Simulation summary

| compound | system | functional | remark | activation energy Ea from the lowest-energy pre-reaction state at the bond [eV] |
|---|---|---|---|---|
| non-crystalline As2Se3 | reaction As-Se + HCl → As-Cl + H-Se of one molecule with one As-Se bond, averaged over 3 representative bonds | rev-vdW-DF2 on r2SCAN+rVV10 geometries | barely checked against measurements; a learned potential made the glass; probably about 0.2 eV too low, to judge by coupled cluster on molecules; many such bonds gave no path; at some sites a higher saddle may lie on the way | 0.43 |